First-principles data

Formula; Functional; E − E_start [eV]
Si supercell with 1 Si removed and 2 B and 1 Pt inserted (q = −2, structure 580952); DFT (r2SCAN); 0.12